Simulation summary

Formula & System & Theory & Remark & Passivation reaction energy (negative if exothermic) exchanging atoms with rhombohedral Sb and Si (Fermi level at mid-gap of Si) [eV] \\
\hline
Si dangling bond (backed by three O) with Sb in place of the Si near the interface of SiO2 on Si(001) & 3.1 Å from interface 1 on the amorphous SiO₂ side & HISS & one site in one model; not checked against measurements & 1.50 \\